First-principles data

crystal; method; remark; E(substitutional Cl) − E(most stable Cl state there) [eV]; energy of substitutional Cl paired with an Rh-site vacancy, relative to the lowest-energy Cl state there [eV]; energy penalty for Cl as an interstitial or interstitialcy relative to its most stable state there [eV]
Cl diffusion along the Σ9 (114)[1-10] symmetric tilt grain boundary in fcc Rh; PBEsol; the same calculation in r2SCAN missed its lab check; 0.00; 0.55; 0.79